## [Fe(C8H4O4)(H2O)4]+ in aqueous media, octahedral, sextet, ligand bound by 2 carboxyl O; ligand, in any protonation state: phthalate
B3LYP-D4/C-PCM with 12 explicit outer waters results
Fe–O(ligand carboxyl) bond distance (mean): 1.965 angstrom
mean Fe–O(aqua) distance: 2.067 angstrom
H-bond count with outer waters (solute as donor): 8
count of accepted hydrogen bonds from outer-sphere water: 3